Computed values

r2SCAN meta-GGA run on Cd2Au4La in I4/mmm finished: abs(CQ) for Au = 135 MHz, Au NQR frequency ν_NQR (highest line) = 67.4 MHz, Vzz(Cd) = -0.20 ×10²¹ V/m²
r2SCAN meta-GGA run on PtIr2Mo2B5 in Imm2 finished: abs(CQ) for Ir = 255 MHz, Ir NQR frequency ν_NQR (highest line) = 140 MHz, Vzz(Pt) = 14.2 ×10²¹ V/m², EFG asymmetry parameter η at the Pt site = 0.95
r2SCAN meta-GGA run on In7Ir2Zr in I4/mmm finished: abs(CQ) for Ir = 95.6 MHz, Ir NQR frequency ν_NQR (highest line) = 47.8 MHz
r2SCAN meta-GGA run on IrSnRhO6 in P42nm finished: abs(CQ) for Ir = 315 MHz, Ir NQR frequency ν_NQR (highest line) = 176 MHz
r2SCAN meta-GGA run on IrNi14Mg in Amm2 finished: abs(CQ) for Ir = 79.2 MHz, Ir NQR frequency ν_NQR (highest line) = 43.8 MHz
r2SCAN meta-GGA run on In4IrNiSc2 in Amm2 finished: abs(CQ) for Ir = 134 MHz, Ir NQR frequency ν_NQR (highest line) = 67.9 MHz
r2SCAN meta-GGA run on AlIr2Ca2 in C2/c finished: abs(CQ) for Ir = 651 MHz, Ir NQR frequency ν_NQR (highest line) = 329 MHz
r2SCAN meta-GGA run on Pt6RhBa3B2 in R-3m finished: abs(CQ) for B = 0.131 MHz, B NQR frequency ν_NQR (highest line) = 0.065 MHz
r2SCAN meta-GGA run on AlIr2Ta2Sb in I-42d finished: abs(CQ) for Ir = 326 MHz, Ir NQR frequency ν_NQR (highest line) = 180 MHz
r2SCAN meta-GGA run on BaAuF6 in C2/m finished: abs(CQ) for Au = 144 MHz, Au NQR frequency ν_NQR (highest line) = 71.8 MHz
r2SCAN meta-GGA run on Mo2CoB2 in P4/mbm finished: abs(CQ) for Co = 37.9 MHz, Co NQR frequency ν_NQR (highest line) = 7.71 MHz, Vzz(B) = -0.30 ×10²¹ V/m², EFG asymmetry parameter η at the B site = 0.07, abs(CQ) for B = 0.295 MHz, B NQR frequency ν_NQR (highest line) = 0.147 MHz
r2SCAN meta-GGA run on GaIrLaN in P4/nmm finished: abs(CQ) for Ir = 412 MHz, Ir NQR frequency ν_NQR (highest line) = 206 MHz
r2SCAN meta-GGA run on NbAuZn2 in P4/mmm finished: abs(CQ) for Au = 89.3 MHz, Au NQR frequency ν_NQR (highest line) = 44.6 MHz
r2SCAN meta-GGA run on IrNi4V in C2/m finished: abs(CQ) for Ir = 169 MHz, Ir NQR frequency ν_NQR (highest line) = 89.5 MHz
r2SCAN meta-GGA run on Ir2VTa5 in P-4m2 finished: abs(CQ) for Ir = 100 MHz, Ir NQR frequency ν_NQR (highest line) = 50.3 MHz
r²SCAN+rVV10 run on Rb2Pd2NpTe4 in C2/m finished: abs(CQ) for Pd = 128 MHz, Pd NQR frequency ν_NQR (highest line) = 34.5 MHz